{"formula": "non-crystalline Ga-Zn oxide of metal composition Ga:Zn = 5:1", "case": "Ga atom (bonded to 4 O; 3.25 Å from the defect) at interstitial H (charge -1; as a hydroxyl; nearest metals Ga at 2.5 Å, Ga at 2.5 Å, Ga at 2.5 Å, Zn at 2.6 Å and Ga at 3.2 Å)", "xc": "LAK on r2SCAN geometries", "remark": "such values missed their lab check; a learned potential made the glass; metals trap two of the electrons", "⁷¹Ga C_Q [MHz]": -18.8}
{"formula": "non-crystalline In-Ga oxide of metal composition In:Ga = 1:5", "case": "Ga atom (bonded to 4 O at 1.82 to 1.95 Å), melt-quench model no. 8, without defects", "xc": "HSE06 on r2SCAN geometries", "remark": "such values missed their lab check; a learned potential made the glass; the sign means little, as η is near 1", "⁷¹Ga C_Q [MHz]": 23.3}
{"formula": "amorphous In-Ga-Zn oxide (In:Ga:Zn = 3:2:1)", "case": "Ga atom (bonded to 6 O; 3.80 Å from the defect) at an O vacancy (charge 0; the missing O was bonded to 2 In, 1 Ga and 1 Zn; nearest metals In at 1.7 Å, Ga at 1.8 Å, Zn at 2.2 Å, In at 2.4 Å and In at 3.4 Å)", "xc": "LAK on r2SCAN geometries", "remark": "such values missed their lab check; a learned potential made the glass", "⁷¹Ga C_Q [MHz]": 14.8}
{"formula": "non-crystalline In-Ga oxide of metal composition In:Ga = 1:1", "case": "Ga atom (bonded to 4 O; to 5 O without the defect; 2.36 Å from the defect) at an O vacancy (charge 0; the missing O was bonded to 2 In and 2 Ga; nearest metals In at 2.0 Å, Ga at 2.0 Å, Ga at 2.4 Å, In at 2.9 Å and In at 3.4 Å)", "xc": "r2SCAN", "remark": "such values missed their lab check; a learned potential made the glass; the sign means little, as η is near 1", "⁷¹Ga C_Q [MHz]": 13.0, "EFG asymmetry parameter η": 0.92}